First-principles data

A (010)-oriented surface of La₂Al₃Si (Pmm2) was studied in RPBE (remark: on the La side of (010), C next to Al and La, O to La), where its RPBE energy barrier for CO dissociation from the molecularly adsorbed state equals 0.96 eV, its CO dissociation TS energy (RPBE) equals -1.22 eV and its DFT-RPBE energy of side-by-side CO dissociation products equals -3.81 eV.